Simulation summary

Al(acac)Cl* → Al(acac)* + Cl* on the Al/Ni-terminated NiAl(110) surface, acac: acetylacetonate / optB88-vdW//rev-vdW-DF2 (remark: this method puts whole depositions too far uphill) / reaction energy E_rxn, non-interacting separate adsorbates 0.74 eV
bare amorphous InGaZnO4, surface O atom (bonded to Ga, Zn and In, and to Ga of the adsorbate; 1.8 Å below the adsorbate-free surface's top heavy atom) beside reacted GaMe3 (split into C2H6Ga (on O) and CH3 (on Ga)), coverage 0.86 per nm² / r2SCAN ΔSCF on r2SCAN+rVV10 geometries (remark: its lab check passed, but had no case like this; one small patch, and a learned potential made the glass; other products may be lower) / O 1s core ionization energy (relative to the vacuum level of the surface with no adsorbate, calibrated using one experimental peak) 536.67 eV / O 1s binding energy shift relative to the substrate peak 0.63 eV / initial-state contribution to the O 1s core-level shift relative to the substrate peak 0.68 eV / final-state component of the O 1s CLS (referenced to the substrate line) -0.05 eV
amorphous mixed oxide of indium, gallium and zinc in the atomic proportions 3:1:2, O atom (bonded to 3 In at 2.08 to 2.10 Å), defect-free quenched configuration #4 / HSE06 on r2SCAN geometries (remark: such values missed their lab check; a learned potential made the glass) / electric quadrupole coupling constant C_Q of the O-17 nucleus 5.24 MHz
the reaction CH3NH2* → CH3NH* + H* on Si-terminated hexagonal MoSi2(10-11) / rev-vdW-DF2 (remark: this method missed its lab check) / ETS − EIS, with the adsorbed reactant as initial state 0.94 eV / energy of the activated complex relative to the reactant in the gas phase -0.35 eV
amorphous mixed oxide of indium, gallium and zinc in the atomic proportions 4:2:3, Zn atom (bonded to 4 O; 2.60 Å from the defect) at an O vacancy (charge 0; the missing O was bonded to 2 In and 2 Zn; nearest metals In at 2.1 Å, Zn at 2.1 Å, Zn at 2.6 Å, In at 3.2 Å and In at 3.5 Å) / r²SCAN (remark: not checked against measurements; a learned potential made the glass; it may ionize in a larger cell; includes a lasting rearrangement of the glass; with the core hole its sign may differ) / Zn 1s binding energy shift in the initial-state approximation, relative to the Zn mean in the pristine film 0.33 eV / initial-state zinc 1s core-electron binding energy minus that of the same atom without the defect 0.39 eV
a-In-Zn-O (cation ratio In:Zn = 5:1), O atom (bonded to 5 In at 2.18 to 2.58 Å), defect-free quenched configuration #1 / r²SCAN (remark: such values missed their lab check; a learned potential made the glass) / electric quadrupole coupling constant C_Q of the O-17 nucleus -1.80 MHz / EFG asymmetry parameter η 0.38
aluminium nitride (AlN), Ru dopant on an Al site, charge-state-specific ground-state geometry / HSE (remark: the spin is unsure; not checked against measurements) / (-/0) acceptor level above the valence band 3.48 eV / dε(0/-1)/dP, referenced to the VBM 13 meV/GPa / ∂(E_CBM − ε(0/-1))/∂P 30 meV/GPa
decomposition of surface-bound CCHCHCO to surface-bound CCHCHC and oxygen adatom on Ni(111) / harmonic transition-state theory on rev-vdW-DF2 (remark: this method missed its lab check on barriers) / log10(kf/s⁻¹) at 200 °C 1.5 / log10(kf/s⁻¹) at 300 °C 3.4 / log10(kf/s⁻¹) at 400 °C 4.8 / lg(k_rev/s⁻¹) at 300 °C, site-normalised, unit coverages 1.7
Ni-doped tetragonal (P42/nmc) Hf0.5Zr0.5O2 with Ni on 6.25% of cation sites and compensating vacancies on 3.12% of O sites, fully relaxed, single Hf15Zr15Ni2O62 SQS / DFT-LDA (remark: not checked against measurements) / average high-frequency dielectric constant ε∞ 5.46
Fe adsorbed on a freestanding phosphorene monolayer / HSE (remark: the same atoms are lower as another defect; a hybrid suits the metal reservoir poorly; not checked against measurements) / E_f(q = 0), μ_Fe = μ(bcc Fe) 1.59 eV
aluminium arsenide (AlAs), H at an interstitial site paired with an As-site vacancy, defect charge -2, Cs point symmetry / r²SCAN / length of the shortest H–Al bond at the defect center in a supercell of 64 lattice sites with single-k-point sampling 1.629 Å / total spin magnetic moment 0 Bohr magnetons
polar Pca2₁ phase of HfO2 with 3.12 cat.% Sr and compensating vacancies on 1.56% of O sites, (111) film, -1% biaxial strain, one Hf31SrO63 SQS / DFT-LDA (remark: not checked against measurements) / mean strain-clamped static permittivity, electronic plus ionic 20.7 / κ along the surface normal of the film (static, fixed strain) 21.6 / average high-frequency dielectric constant ε∞ 5.11 / clamped static relative permittivity along a (long axis) 18.6 / static dielectric tensor component ε22 at constant strain 22.1 / εc at fixed strain (static, polar axis) 21.3
Au self-diffusion in bulk fcc Au / GGA-PBEsol (remark: the same calculation in r2SCAN missed its lab check) / diffusion activation energy Q, including any defect formation 1.29 eV
zinc monoxide (ZnO), Sn dopant on a Zn site, charge +1, spin 1/2, about C3v symmetry, nucleus: O with 4 Zn at 1.96 to 1.99 Å, 3.79 Å from the atom with the most spin, mean of 9 alike / r2SCAN on HSE06 geometries (remark: probably depends on the cell's size; in a test radical the isotropic part was over 25% off the all-electron value) / ¹⁷O Fermi contact term -17.8 MHz / uniaxial hyperfine constant b of the oxygen-17 nucleus (A∥ = a + 2b) -0.78 MHz
(101)-oriented α-cristobalite SiO2 with a single-silanol surface concentration of 4.9 × 10¹⁴ cm⁻², N atom (in C6H16MoN3; bonded to C and Mo) of the adsorbed product of the step O-Mo(NtBu)2(NMe2)* → O-Mo(NtBu)(NMe2)(NH)* + Me2C=CH2 (earlier: Mo(NtBu)2(NMe2)2 binds at O-H and loses NMe2 as HNMe2), surface concentration Γ = 0.61 nm⁻² / r2SCAN+rVV10 (remark: the product may have lower forms) / N–C bond length 1.44 Å / N–Mo bond length 1.73 Å / vertical distance above the highest heavy atom of the adsorbate-free surface 2.2 Å
(2×1) phase of H-covered Si(001), reaction Ge (second layer) + Si (top layer) → Ge (top layer) + Si (second layer) (direct exchange between the top two layers; the two bonded atoms swap places directly, with no adatom or vacancy to help), 2.36 nm² surface cell / RPBE//r2SCAN+rVV10 (remark: not checked against measurements; a bare dimer is flat rather than buckled in some state) / reaction energy 0.09 eV
H-covered Pd(111) at a coverage of 5.1 H atoms/nm², starting from the clean surface, reaction H(g) → H(surface), 0.79 nm² surface cell / RPBE//r2SCAN+rVV10 (remark: r2SCAN+rVV10 missed its lab check; its electronic state is in doubt; r2SCAN+rVV10's magnetism here may be an artefact) / average ΔE of reaction over the coverage range from zero to the present coverage -2.66 eV
CoCp2 adsorbed on hydroxylated anatase TiO2(001), with 4.7 terminal OH per nm², not dissociated, surface concentration 0.78E14 cm-2 / r2SCAN+rVV10 (remark: not checked against measurements; the gap nearly closes, so it's sensitive to the cell and method; the real surface's reconstruction is left out) / adsorption energy, negative when adsorption is favourable -1.24 eV
solid FeCl2 in C2/m, etch reaction FeCl2(s) + 2 PMe3(g) → FeCl2(PMe3)2(g) / rev-vdW-DF2//r2SCAN+rVV10 (remark: only r2SCAN+rVV10 has a lab check's verdict) / overall reaction energy, normalised to the number of atoms removed -0.73 eV
free-standing ZrO2 slab (parent phase: tetragonal P42/nmc, orientation: (112), cation layers: 8), hkl in the 3.6 × 3.6 × 5.2 Å cell setting, 1 H2O/37 Å² adsorbed on each face / r2SCAN+rVV10 (remark: not checked against measurements; it may have no barrier to the lower form; only metastable) / cation layer 1 effective coordination number (layers numbered from the surface, mean of top and bottom) 5.6 / cation layer 2 effective coordination number (layers numbered from the surface, mean of top and bottom) 6.05 / cation layer 3 effective coordination number (layers numbered from the surface, mean of top and bottom) 6.95 / cation layer 4 effective coordination number (layers numbered from the surface, mean of top and bottom) 6.5
gas-phase reaction Ga(OH)2 → Ga(OH) + OH / a collision-limit estimate on PBE0-D3(BJ) (remark: not checked against measurements) / log10 of an upper bound on the high-pressure rate constant in s⁻¹ at 200 °C -6.2 / log10 of an upper bound on the high-pressure rate constant in s⁻¹ at 300 °C -2.1 / log10 of an upper bound on the high-pressure rate constant in s⁻¹ at 400 °C 0.7
uptake of one C4H6O6 molecule by [Zr(OH)4(H2O)2](aq) to produce [Zr(C4H3O6)(OH)(H2O)3](aq) with loss of 2 H2O, ligand, in any protonation state: L-tartrate / LC-ωPBE-D3(BJ)/SMD//B3LYP-D4 with no outer waters (remark: not checked against measurements, and ωB97M-V/SMD's mean absolute error on binding constants is 8.1 log units) / base-10 logarithm of the equilibrium constant at 25 °C 12.1
P at the Cu/TaN coincidence phase boundary, (111) plane of Cu against the N-terminated (0001) plane of WC-type TaN, solute replacing the most open Cu atom, one per 0.66 nm², 4:3 surface-cell coincidence, 30° rotation, strain on TaN -0.6% and -0.6% / r²SCAN (remark: not checked against measurements; an idealized interface, with no sites tried inside the TaN) / segregation energy relative to a substitutional site in bulk Cu (negative = favorable segregation) 0.21 eV
amorphous mixed oxide of indium, gallium and zinc in the atomic proportions 2:1:2, Ga atom (bonded to 4 O at 1.81 to 1.95 Å), defect-free quenched configuration #4 / r2SCAN with semicore states (remark: such values missed their lab check; a learned potential made the glass) / C_Q (e²qQ/h) of ⁷¹Ga 23.0 MHz
single Ru adatom at an A step (with a square microfacet), with Ag in every third site of its edge, of Ru(0001) / r2SCAN+rVV10 (remark: this method missed its lab check on metal adatoms; the adatom is metastable, as it's lower once it enters or rearranges the surface; the slab's magnetism may be an artefact; the added element's arrangement is assumed) / adsorption energy at the step foot, relative to the free atom (negative = bound) -6.378 eV
dimerized Si(100)-(2×1) slab with one Si–OH and one Si–H bond per dimer (all Si–OH on the same side of the row), band of the Mo-Cl stretch of Cl bonded to Mo (mixed with the skeletal bend at Mo bonded to Cl and three O; one mode per cell) at the reacting site after the step O-H* + MoO2Cl2 → O-MoO2Cl* + HCl, cell area 1.2 nm² / rev-vdW-DF2 (remark: the product may have lower forms) / harmonic vibrational wavenumber ν̃ 430 cm⁻¹
an isolated pair of neutral O and Mg atoms, lowest electronic state found, relative to the separate atoms / scalar-relativistic LDA (remark: not checked against measurements) / interaction energy at a separation of 0.07 Å 12388.6 eV / interaction energy at a separation of 0.1 Å 7341.7 eV / interaction energy at a separation of 0.125 Å 5149.7 eV / interaction energy at a separation of 0.15 Å 3798.8 eV / interaction energy at a separation of 0.2 Å 2295.6 eV / interaction energy at a separation of 0.25 Å 1501.8 eV
gas-phase reaction Al(CH3CH(CH3)O)(CH3)2 + cyclo[NHSiH2NHSiH2] → Al(NHSiH2NHSiH2OCH(CH3)2)(CH3)2, second reactant: a molecular model of a silazane ring of two Si; surface modeled: silicon nitride / ωB97X-D3(BJ) (remark: the new group bends back onto the metal, which a surface may not allow; the bond is only partly broken in the product) / net atomic charge of Al in the product from Hirshfeld population analysis 0.47 e / net atomic charge on the product's reaction-site Si from Hirshfeld population analysis 0.43 e
α-aluminum(III) oxide in R-3c, rhombohedral, As dopant on an Al site, N_defect = 1E+20 cm-3, zero defect charge / r2SCAN + T-matrix and Boltzmann transport (remark: this method missed its lab check) / average defect scattering rate of 2 THz phonons from the force-constant difference alone 0.45 ns⁻¹ / average defect scattering rate of 3 THz phonons from the force-constant difference alone 2.5 ns⁻¹ / average defect scattering rate of 4 THz phonons from the force-constant difference alone 8.7 ns⁻¹ / average defect scattering rate of 6 THz phonons from the force-constant difference alone 84 ns⁻¹ / average defect scattering rate of 8 THz phonons from the force-constant difference alone 160 ns⁻¹ / average defect scattering rate of 12 THz phonons from the force-constant difference alone 120 ns⁻¹
gaseous Ni(CO)3(NMe3), name: tricarbonyl(trimethylamine)nickel / ωB97X-D3(BJ) / net Hirshfeld charge on the Ni atom -0.07 e / Hirshfeld charge on each CO ligand -0.05 e / Hirshfeld charge on the trimethylamine ligand 0.21 e
the gas-phase reaction BiH2(NEt2) → BiH2(NHEt) + C2H4 / transition-state theory on r2SCAN-D4//PBE0-D3(BJ) (remark: not checked against measurements) / lg(k∞/s⁻¹) at T = 200 °C -11.0 / lg(k∞/s⁻¹) at T = 300 °C -6.7 / lg(k∞/s⁻¹) at T = 400 °C -3.7
Si-H bond cleavage in SiH(GeH3)2-H (SiGe cluster model) by aqueous HF, 3 added explicit waters, c(etchant) = 1 mol/L, along the associative path / PBE0-D3(BJ)/SMD//B3LYP-D4 (remark: this method missed its lab check; in ωB97M-V/SMD it lies below a neighboring minimum, so is no barrier from that side) / ΔG‡(TS1) relative to separated reactants (Si–F formation + 2 H transfers, 25 °C) 71.2 kJ mol⁻¹